## amorphous ternary oxide containing indium and zinc in a mole ratio of 1 to 2, O atom (bonded to 3 In and 1 Zn; 3.78 Å from the defect) at an O vacancy holding one H (charge -1; as H on metal; the missing O was bonded to 3 In and 1 Zn; nearest metals In at 2.2 Å, In at 2.2 Å, Zn at 2.3 Å, In at 2.3 Å and In at 3.1 Å)
HSE06 on r2SCAN geometries results
remark: such values missed their lab check; a learned potential made the glass; it may ionize in a larger cell; metals trap two of the electrons, and in HSE06 such forms are almost never as stable as charge +1
quadrupole coupling C_Q of ¹⁷O: 3.70 MHz

## CHCHCHCH* dissociation to CHCHCH* + CH* on Ni2Al3(10-11)-Al
r2SCAN+rVV10//rev-vdW-DF2 results
remark: the same calculation in rev-vdW-DF2 missed its lab check
activation barrier from the adsorbed reactant: 0.87 eV

## α-quartz silicon(IV) oxide (P3_221), pair made of Hf at the Si position and F at the O position, M_tot = 0 μ_B at q = +1, M_tot = 1 μ_B at q = 0, metastable state at q = 0
HSE results
remark: it has rearranged away from the named sites; one charge is never the lowest (negative U); one vibration describes it poorly; such values missed their lab check
Huang Rhys factor (charge +1, from the geometry of charge 0): 81
effective phonon energy (charge +1, along the +1/0 configuration coordinate): 21 meV
effective phonon energy (charge 0, along the +1/0 configuration coordinate): 14 meV
emission width at 0 K (hole capture at charge 0): 0.50 eV

## isolated Pt adatom on Au(111) under 1.5% biaxial tensile strain
GGA-PBEsol results
remark: the same calculation in r2SCAN+rVV10 missed its lab check on metal adatoms
adsorption energy from the free atom (negative if bound): -4.531 eV

## amorphous ternary oxide containing indium and gallium in a mole ratio of 1 to 1, O atom (bonded to 1 In and 2 Ga; to 2 In and 2 Ga without the defect; 3.87 Å from the defect) at an O vacancy holding two H (charge +2; as one H on metal and a hydroxyl; the missing O was bonded to 3 In and 1 Ga; nearest metals In at 2.0 Å, In at 2.2 Å, Ga at 2.4 Å, In at 2.8 Å and In at 3.8 Å)
LAK on r2SCAN geometries results
remark: such values missed their lab check; a learned potential made the glass
quadrupole coupling C_Q of ¹⁷O: 5.03 MHz

## gas-phase dissociation CoCp(thf) → CoCp + THF, thf: tetrahydrofuran
PBE0-D3(BJ)//ωB97X-D3(BJ) results
remark: not checked against measurements
bond dissociation energy at 0 K: 1.04 eV

## free-standing HfO2 slab (parent phase: polar orthorhombic Pca21, orientation: (100), cation layers: 6), polar axis c, 1×2 cell, bare, doped with 1 La for Hf and 1 F for O per 51 Å² cell, dopants in the middle layers
one-shot HSE06 on r2SCAN+rVV10 orbitals and geometries results
remark: not checked against measurements
solution energy (taking up hexagonal La2O3 and HF and giving off monoclinic HfO2 and H2O): -0.112 eV per La

## amorphous Ga2O3 with an O vacancy, 180-atom model no. 7, EF = E_CBM, chemical potential from ½O2
HISS results
remark: a learned potential made the glass; not checked against measurements; corrected for the glass's own relaxation
formation energy at the most stable site (charge +2): 3.99 eV

## shorted metal/ZnO/metal structure ((0001)-oriented wurtzite film, Re(0001) electrodes), 8 cation planes thick, hcp Re strained to fit the film, single domain, planes counted from the interface that the polarization points away from
r2SCAN+rVV10 results
remark: not checked against measurements; an interface reacted
density of states at the Fermi level in cation plane 1: 0.034 per eV per cation
density of states at the Fermi level in cation plane 2: 0.0080 per eV per cation
density of states at the Fermi level in cation plane 3: 0.0046 per eV per cation
density of states at the Fermi level in cation plane 4: 0.0026 per eV per cation
density of states at the Fermi level in cation plane 5: 0.0015 per eV per cation
density of states at the Fermi level in cation plane 6: 0.0017 per eV per cation

## W2N (I41/amd), free-standing 0.48 nm diameter [110] nanowire, 9 atoms per repeat, as W6N3, 300 K, current along the wire
PBEsol + non-self-consistent spin-orbit coupling on rescaled r2SCAN geometries results
remark: not checked against measurements; partly reconstructed from the ideal cut; functionals differ widely on its moments
ballistic conductance: 1.17 G₀
ballistic conductance per cross-sectional area: 0.511 ×10¹⁵ S/m²
ratio to the bulk's ballistic conductance per area: 0.579
ratio to the bulk's conductivity (at the same constant relaxation time): 0.349

## Al at the coincidence interface of Ir(111) with TiN(001), one solute atom per 1.02 nm², matched at 16:11 surface cells, rotated by 4.3°, TiN strained by 3.6% and 0.3%
GGA-PBEsol results
remark: the same calculation in r2SCAN missed its lab check; an idealized interface, with no sites tried inside the TiN
Rice-Wang change in the work of separation per solute atom (negative if embrittling) (solute on the TiN fracture surface): 2.68 eV

## amorphous Si36O75H6 cell representing SiO2 with one OH per six silicon atoms, one NO molecule, guest at the saddle point, in the migration bottleneck of one glass model, centred 1.18 Å from the nearest atom before gas insertion, tightest contact O to H 2.03 Å
r2SCAN+rVV10 results
remark: the glass is a bond-switching model; the search can miss sites where the gas takes an electron or reacts; what the saddle joins is unconfirmed; the top is approximate, as no saddle converged
harmonic wavenumber of the guest with the glass held still (highest mode): 1930 cm-1
harmonic wavenumber of the guest with the glass held still (2nd highest mode): 240 cm-1
harmonic wavenumber of the guest with the glass held still (3rd highest mode): 200 cm-1
harmonic wavenumber of the guest with the glass held still (4th highest mode): 150 cm-1
harmonic wavenumber of the guest with the glass held still (5th highest mode): 100 cm-1

## the reaction AlH(EtCp)* → Al(EtCp)* + H* on Al-terminated NiAl(100)
harmonic transition-state theory on RPBE//rev-vdW-DF2 results
remark: an adsorbate's ring lies on the surface, and has nearly left its metal
log10 of the forward rate constant in s⁻¹ (200 °C): 7.4
log10 of the forward rate constant in s⁻¹ (300 °C): 8.4
log10 of the forward rate constant in s⁻¹ (400 °C): 9.2
log10 of the backward rate constant in s⁻¹ (300 °C, per site at unit coverages): 7.9

## amorphous In-Ga-Zn oxide (In:Ga:Zn = 10:1:1), O atom (bonded to 3 In and 1 Zn; 3.85 Å from the defect) at an O vacancy (charge 0; the missing O was bonded to 3 In and 1 Zn; nearest metals In at 2.1 Å, In at 2.1 Å, Zn at 2.6 Å, In at 2.9 Å and Zn at 3.7 Å)
HSE06 on r2SCAN geometries results
remark: such values missed their lab check; a learned potential made the glass
quadrupole coupling C_Q of ¹⁷O: 3.48 MHz

## TiN (titanium(III) nitride) (Fm-3m), In at the N position
optB86b-vdW on r2SCAN geometries results
remark: not checked against measurements
solution energy (against bulk In and N2): 11.10 eV

## Mo3Al8 (C2/m), pair made of the Al vacancy and interstitial O, Al vacancy at the 4i site, nearest neighbor Al at 2.68 Å, β = 101°
r²SCAN results
remark: not checked against measurements
formation energy relative to that of O's most stable site (extreme Al-rich limit, where a native defect costs no energy): 3.08 eV
formation energy relative to that of O's most stable site (extreme Mo-rich limit, where a native defect costs no energy): 0.53 eV
formation energy relative to that of O's most stable site (chemical potentials midway between their two extremes): 1.17 eV

## amorphous ternary oxide containing indium and zinc in a mole ratio of 2 to 1, O atom (bonded to 3 In and 2 Zn; 3.07 Å from the defect) at an O vacancy (charge +2; the missing O was bonded to 4 In and 1 Zn; nearest metals In at 2.3 Å, In at 2.3 Å, Zn at 2.4 Å, In at 2.4 Å and In at 2.5 Å)
HSE06 on r2SCAN geometries results
remark: such values missed their lab check; a learned potential made the glass
quadrupole coupling C_Q of ¹⁷O: -1.68 MHz

## amorphous In-Ga-Zn-O (In:Ga:Zn = 2:1:1), O atom (neighbours Zn at 1.90 Å (which has 3 O), In at 2.11 Å (6 O), In at 2.16 Å (3 O); 2.75 Å from the defect) at an O vacancy with one H 2.3 Å away (charge -1; as H on metal; the missing O was bonded to 1 In, 1 Ga and 1 Zn; the metals nearest to the vacant site are Ga at 1.6 Å, In at 1.8 Å, Zn at 2.6 Å, Zn at 2.9 Å and Ga at 3.4 Å)
r²SCAN results
remark: not checked against measurements; a learned potential made the glass; metals trap two of the electrons, and in HSE06 such forms are almost never as stable as charge +1; without the cell's charged background, about 0.2 eV higher per unit of positive charge; with the core hole its sign may differ
initial-state O 1s binding-energy shift (relative to its element's mean in the defect-free film): -0.67 eV
initial-state O 1s binding-energy shift (relative to the same atom without the defect): -0.56 eV

## α-germanium, Fe on a lattice site, at the measured lattice, charge -2, spin 2, about D2d symmetry, nucleus: Ge with 4 Ge at 2.44 to 2.45 Å, 7.99 Å from the atom with the most spin, mean of 4 alike
PBEsol on HSE06 geometries results
remark: another electronic state than HSE06's
net spin on the atom (in its Voronoi cell): 0.010 electrons

## amorphous Ga-Zn oxide (Ga:Zn = 1:5), O atom (bonded to 1 Ga and 2 Zn; 2.71 Å from the defect) at an O vacancy with one H 2.3 Å away (charge -1; as H on metal; the missing O was bonded to 2 Ga and 1 Zn; the metals nearest to the vacant site are Ga at 1.6 Å, Ga at 1.8 Å, Zn at 2.5 Å, Zn at 2.9 Å and Zn at 3.3 Å)
r²SCAN results
remark: not checked against measurements; a learned potential made the glass; metals trap two of the electrons, and in HSE06 such forms are almost never as stable as charge +1; without the cell's charged background, about 0.2 eV higher per unit of positive charge; with the core hole its sign may differ
initial-state O 1s binding-energy shift (relative to its element's mean in the defect-free film): -0.07 eV
initial-state O 1s binding-energy shift (relative to the same atom without the defect): 0.01 eV

## slab of AlN(10-10) with one OH adsorbed at each top-layer Al site and one H at each top-layer N site, etch step *Al + *OH + HF(g) + H2O(g) → *Al-F + H2O(g) + H2O(g) (HF turning OH into H2O, with H2O as the proton's relay), in-plane cell area of 0.93 nm²
HSE06-D3(BJ)//r2SCAN+rVV10 results
remark: not checked against measurements; the surface is metastable, as it has a lower form
co-adsorption energy of both molecules before reaction (negative if bound): -1.18 eV
reaction energy (from the separated reactants to the separated products): -0.38 eV
reaction energy (from the separated reactants to the separated products, at the best site found): -0.38 eV
reaction energy (from the separated reactants to the adsorbed products, before desorption): -1.26 eV
desorption energy of both gaseous products: 0.88 eV

## gas-phase ZrF4 + SiH2Cl2 silylation product complex before separation into Zr(SiHCl2)F3 and HF, spin multiplicity 1
PBE0-D3(BJ)//ωB97X-D3(BJ) results
remark: not checked against measurements
enthalpy at 298 K relative to the separated reactants: 146.5 kJ/mol

## amorphous ternary oxide containing indium and gallium in a mole ratio of 1 to 2, O atom (bonded to 3 Ga; 2.77 Å from the defect) at interstitial H (charge -1; as H on metal; nearest metals Ga at 1.6 Å, In at 2.5 Å, Ga at 2.7 Å, Ga at 2.8 Å and In at 3.5 Å)
LAK on r2SCAN geometries results
remark: such values missed their lab check; a learned potential made the glass; usually not the lowest form at this charge; includes a lasting rearrangement of the glass
quadrupole coupling C_Q of ¹⁷O: 4.72 MHz

## silicon (001) (clean, 2x1 reconstruction), band of the C-H stretch of CH bonded to three Si (one mode per cell) at the reacting site after the step AsH3(g) → AsH2* + H* (at the two atoms of one dimer (bare Si and bare C)), simulation cell of 2.4 nm²
rev-vdW-DF2 results
remark: not checked against measurements; the product may have lower forms
infrared intensity (per cell, field normal to the surface): 0.0 km/mol